According to PBEsol+U, Tl2MnSnSe4 (I-42m) (on the lattice of Tl2MnSnTe4) has a largest atomic spin magnetic moment of 4.571 μB.